Computed values

formula, system, functional, remark, result
"P21/c-phase ZrO2 doped with strontium (3.12% of cations), with oxygen vacancies on 1.56% of oxygen sites for charge compensation and on another 1.56% without compensation", "stress-free, Zr31SrO62 SQS supercell, one configuration", HSE06, not checked against measurements, calculated band gap (counting any defect levels) 1.86 eV
"(10-10) surface of AlN, otherwise clean", "reaction Zn(C2H5)2(g) + NH2* → NH(ZnC2H5)* + C2H6(g) (exchange with a surface group; the two bonds swap partners) at a surface Al atom, one N neighbour carrying H, 1.23 nm² slab cell", RPBE//r²SCAN+rVV10, not checked against measurements; a barrierless path may exist; a higher saddle may lie on the way; a lower path may exist; the saddle covers only a later part of the step; the saddle covers only part of the step, reverse barrier from the adsorbed products 0.50 eV
a single N adatom on Mo(211), -, RPBE, not checked against measurements, adatom binding energy relative to the free atom (negative = bound) -6.222 eV
lanthanum-doped tetragonal Hf0.25Zr0.75O2 (space group P42/nmc) with La on 12.5% of its cation sites and compensating vacancies on 3.12% of its O sites, "stress-free, Zr21Hf7La4O62 SQS supercell, one configuration", HSE06, "not checked against measurements; the tetragonal cell is distorted, and is tetragonal only on average", one third of the trace of the optical dielectric tensor 4.56
amorphous InGaZnO4 with 6.9 OH per nm², "band of the bend of OH bonded to Ga and In (mixed with the bend of OH bonded to two Zn; the 3rd highest in wavenumber of 4 such; one mode per cell) at the reacting site after the step O-H* + O-WF5* → (O)2WF4* + HF (earlier: WF6 binds at O-H and loses F as HF), 1.2 nm² cell", PBEsol, "such values missed their lab check in r2SCAN+rVV10; one small patch, and a learned potential made the glass; the product may have lower forms", harmonic normal-mode frequency 935 cm-1
gaseous SF2, name: sulfur difluoride, binary-encounter-Bethe (BEB) theory on G0W0 levels//ωB97X-D3(BJ), not checked against measurements, total electron-impact ionization cross section at 100 eV 5.46 Å²; total electron-impact ionization cross section at 200 eV 4.77 Å²; total electron-impact ionization cross section at 500 eV 3.03 Å²; total electron-impact ionization cross section at 1000 eV 1.90 Å²
a free-standing (110) film of 8 cation layers cut from polar orthorhombic (Pca21) Hf0.5Zr0.5O2, "polar axis c, Hf and Zr in alternate planes, with 1 × (O added as a peroxide) on each face per 37 Å² cell", HSE06 on r²SCAN+rVV10 geometries, this method missed its lab check; the k-mesh can miss a band edge, ionization energy from the bulk VBM averaged over both surfaces 8.15 eV
CHNH2* → CHNH* + H* on the Si-terminated Mo5Si3(110) surface, -, r²SCAN+rVV10//rev-vdW-DF2, not checked against measurements, reaction energy with each species adsorbed separately -0.39 eV